First-principles data

Formula  Symmetry  System  Functional  Remark  Work function Φ [eV]  expt.
Cu  Fm-3m  (7 7 -1) surface, unreconstructed, vicinal to (110)  LDA on rescaled PBEsol geometries  not checked against measurements  4.79  -
Mn-doped Ir(111) with 0.25 ML Mn substituted in the surface layer  -  -  DFT-PBEsol  the added element's arrangement is assumed  5.45  -
Ru  P6_3/mmc, #194  (20-21)-oriented surface, unreconstructed, terrace ending in a close pair of planes, vicinal to (10-11), lowest-energy edge termination in PBEsol, whose least coordinated atom is Ru with 8 neighbours  LDA on rescaled PBEsol geometries  not checked against measurements  5.20  Ru (hexagonal close packed, P63/mmc): work function = 4.71 eV